When the reaction [C2H5O]* + Hf(MeCp)2Me(OMe) → Me* + [C2H5O]Hf(MeCp)2(OMe) (Hf(MeCp)2Me(OMe) = methoxo(methyl)bis(methylcyclopentadienyl)hafnium) at a full inhibitor layer of ethanol (bound by EtOH → C2H5O* + ½ H2; 5.7 per nm²), less one molecule per cell, on bare Ru(0001) slab (1.57 nm² surface unit cell) is calculated with r2SCAN+rVV10 (remark: an unconfirmed saddle), the Bader charge of the reacting Ru atom at the transition state is 0.22 e, the Bader charge of the reacting O atom at the transition state is -1.16 e, the Bader charge of the reacting Hf atom at the transition state is 2.31 e and the Bader charge of the reacting C atom at the transition state is -0.34 e.

When the reaction RuO4 → RuO3* + O* at a full inhibitor layer of 3-hexyne (bound by hexyne → C6H9* + ½ H2; 2.7 per nm²), less one molecule per cell, on bare Cu(111) (1.48 nm² cell) is calculated with r2SCAN+rVV10, the Bader charge of the reacting Ru atom at the transition state is 1.42 e and the Bader charge of the reacting O atom at the transition state is -1.05 e.

When the reaction MoCl5 → MoCl4* + Cl* at a full inhibitor layer of acetic acid (bound by AcOH + OH* → C2H3O2* + H2O; 3.8 per nm²) on disordered RuO2 adlayer on Ru(0001) with surface OH coverage of 3.8 per nm² (model of native RuOx on Ru) (1.57 nm² surface unit cell) is calculated with r2SCAN+rVV10 (remark: one patch of a glass that a learned potential made; other bonds change too), the Bader charge of the reacting Ru atom at the transition state is 1.60 e, the Bader charge of the reacting Mo atom at the transition state is 2.05 e and the Bader charge of the reacting Cl atom at the transition state is -0.46 e.

We ran r2SCAN+rVV10 on the reaction Ru(dmbd)(CO)3 → Ru(dmbd)(CO)2* + CO* (Ru(dmbd)(CO)3 = tricarbonyl(2,3-dimethylbutadiene)ruthenium) on Mo(110), with half a layer of O in threefold hollows (2×1) (1.12 nm² cell) and found that its Bader charge of the reacting Ru atom at the transition state is 0.59 e and its Bader charge of the reacting C atom at the transition state is 0.52 e.

We ran r2SCAN+rVV10 on the reaction Ru(CO)3(tmm·H)* + H2 → Ru(CO)2(tmm·H)(H2)* + CO on surface product of Ru(tmm)(CO)3 + O-H* → O-Ru(CO)3(tmm·H)* on a-SiO2 with 4.1 OH sites per square nanometer (1.45 nm² surface unit cell) (remark: one patch of a glass that a learned potential made; the slab has a lower form) and found that its Bader charge of the reacting Ru atom at the transition state is 1.01 e and its Bader charge of the reacting C atom at the transition state is 1.20 e.

When the reaction Ru(dmbd)(CO)2* + H2 → RuH(CO)2(dmbd·H)* on amorphous Si3N4 with 4.3 NH2 and 4.3 NH per nm², carrying the product of Ru(dmbd)(CO)3 → Ru(dmbd)(CO)2* + CO (1.16 nm² surface unit cell) is calculated with r2SCAN+rVV10 (remark: one patch of a glass that a learned potential made; the slab has a lower form), the Bader charge of the reacting Ru atom at the transition state is 0.92 e and the Bader charge of the reacting C atom at the transition state is -0.21 e.